the gas-phase reaction In(allyl)Cl2 → InCl2 + allyl by a collision-limit estimate on r2SCAN-D4//PBE0-D3(BJ) (remark: not checked against measurements) -> log10 of an upper bound on the high-pressure rate constant in s⁻¹ (200 °C) 0.1, log10 of an upper bound on the high-pressure rate constant in s⁻¹ (300 °C) 3.3, log10 of an upper bound on the high-pressure rate constant in s⁻¹ (400 °C) 5.6
monoclinic HfO2, O–S defect pair (O_{i}–S_{O}), charge -2, on the O site with 3 Hf at 2.04 to 2.14 Å, atom: S with 5 Hf at 2.40 to 3.07 Å and 9 O at 2.60 to 3.01 Å, part of the defect by r2SCAN ΔSCF (remark: such values missed their lab check, which had only other elements) -> core-level S 2p binding-energy shift (relative to S on O's site at charge 0) -0.51 eV, initial-state part of the S 2p shift (relative to S on O's site at charge 0) -0.45 eV, final-state (screening) part of the S 2p shift (relative to S on O's site at charge 0) -0.06 eV
non-crystalline Ga-Zn oxide of metal composition Ga:Zn = 5:1, Zn atom (bonded to 4 O; 3.56 Å from the defect) at an O vacancy holding two H (charge +2; as one H on metal and a hydroxyl; the missing O was bonded to 3 Ga; nearest metals Ga at 1.8 Å, Ga at 1.9 Å, Ga at 2.2 Å, Ga at 3.4 Å and Ga at 3.7 Å) by HSE06 on r2SCAN geometries (remark: such values missed their lab check; a learned potential made the glass) -> quadrupole coupling C_Q of ⁶⁷Zn 32.4 MHz
BH2OC(CH3)(CHC(CH3)(O))* on Ir(211) by detailed balance with unit sticking on optB88-vdW//rev-vdW-DF2 (remark: the same calculation in rev-vdW-DF2 missed its lab check on binding energies; a bond is so stretched that an adsorbate may be little more than its pieces; some starts fell apart, so it may be short-lived) -> log10 of the desorption rate constant in s⁻¹ (200 °C) -9.8, log10 of the desorption rate constant in s⁻¹ (300 °C) -4.9, log10 of the desorption rate constant in s⁻¹ (400 °C) -1.5
gas-phase reaction Sn(OiPr)4 → SnH(OiPr)3 + Me2CO by ωB97M-V//PBE0-D3(BJ) (remark: not checked against measurements) -> reaction enthalpy at 298 K 81.4 kJ/mol, Gibbs energy of reaction at 298 K and 1 bar 17 kJ/mol, Gibbs energy of reaction at 500 K and 1 bar -29 kJ/mol, Gibbs energy of reaction at 700 K and 1 bar -74 kJ/mol
aqueous conversion of [CuF(H2O)3] (tetrahedral, singlet) to [CuF(H2O)] (linear, singlet), atom balance closed with H2O(liq) by ωB97M-V/SMD//B3LYP-D4 with 12 explicit outer waters and a learned potential's vibrations (remark: not checked against measurements; unsure by about 10 kJ/mol) -> standard Gibbs energy change at 25 °C 11.0 kJ/mol
polar orthorhombic ZrO2 with Te substituting for 3.12% of the cations, zero external stress, one Zr31TeO64 SQS supercell, one domain, index 1 for the long axis and 3 for the polar axis, pointing along P relative to fluorite by PBEsol (remark: not checked against measurements) -> elastic constant C44 82 GPa, elastic constant C55 85 GPa, elastic constant C66 117 GPa
Al2O3 on the As-terminated (001) face of In0.5Ga0.5As, O atom (bonded to 4 Al at 1.84 to 2.19 Å; 1.8 Å into the amorphous Al2O3 from the interface) in a stack by HSE06 (remark: one small model of the interface; the alloy is an ordered stand-in) -> intrinsic-atomic-orbital (IAO) charge of O (ground state) -0.86 e
single Cu adatom on α-cristobalite SiO2(101) with 4.9 single silanols per nm², unreacted with the surface by HSE06+D3(BJ)//r2SCAN+rVV10 (remark: the same calculation in r2SCAN+rVV10 missed its lab check) -> binding energy against the free atom (positive if bound) 0.42 eV
reaction (Cp)* → CHCHCHCHCH* on Si-terminated MnP-type RhSi(011) (axes b < a < c) by harmonic transition-state theory on optB88-vdW//rev-vdW-DF2 (remark: the same calculation in rev-vdW-DF2 missed its lab check on barriers) -> log10 of the forward rate constant in s⁻¹ (200 °C) -5.7, log10 of the forward rate constant in s⁻¹ (300 °C) -2.5, log10 of the forward rate constant in s⁻¹ (400 °C) -0.2, log10 of the backward rate constant in s⁻¹ (300 °C) 3.0
P42/nmc ZrO2 containing 12.5 cation% Y, 6.25 cation% Si and compensating vacancies on 3.12% of O sites, unstressed, disorder represented by a single Zr26Y4Si2O62 quasirandom cell by r2SCAN+rVV10 (remark: this method missed its lab check) -> energy relative to the polar Pca21 phase -76.8 meV per formula unit
hexagonal WC (space group P-6m2), vacancy-assisted Ag migration, W-site substitutional–vacancy pair, vacancy also on the W site by HSE06 on r2SCAN geometries (remark: not checked against measurements; a hybrid on so coarse a k-mesh is unreliable in a metal; activation energies built on it missed their lab check) -> migration barrier (within the (001) plane) 4.48 eV